First-principles data

Within DFT-LDA, RhSe2 (P-3m1, No. 164) (remark: doubtful: it includes the strain energy of another functional's geometry) is found to have an energy relative to the pyrite structure of 61.90 meV/atom. RuS2 (Pnnm, No. 58) was studied in LDA (VWN) (remark: doubtful: it includes the strain energy of another functional's geometry), where its energy relative to the pyrite structure equals 43.75 meV/atom. RuSe2 (P-3m1, No. 164) was studied in DFT-LDA (remark: doubtful: it includes the strain energy of another functional's geometry), where its energy relative to the pyrite structure equals 330.7 meV/atom. Within GGA-PBEsol, PdSe2 (Pbca, No. 61) (remark: doubtful: it includes the strain energy of another functional's geometry) is found to have an energy relative to the pyrite structure of -0.150 meV/atom. Within PBE+D3(BJ), ZnSe2 (P63/mmc) is found to have an energy relative to the pyrite structure of 302.6 meV/atom.